Computed values

With DFT (PBE), we obtain for the (11-20) surface of CoPd in R-3m (5.4 Å film) an average nearest-neighbour interatomic distance of 2.467 Å, an extent of the slab's atomic coordinates along the surface normal of 4.134 Å and a minimum interatomic distance of 2.371 Å.